r²SCAN+U predicts that orthorhombic sodium titanium chloride Na2TiCl4 (space group No. 55) has a net magnetic moment μ of 0.00 μ_B/atom. DFT-r2SCAN gives triclinic nickel cobalt telluride Ni2Co2Te5 (space group No. 2) a net magnetic moment μ of 0.00 μ_B/atom. DFT-r2SCAN predicts that Sc2CoZn (space group Fm-3m) has a net magnetic moment μ of 0.14 μ_B/atom. DFT-r2SCAN gives monoclinic CuHg(SeO3)2 (space group No. 14) a net magnetic moment μ of 0.00 μ_B/atom.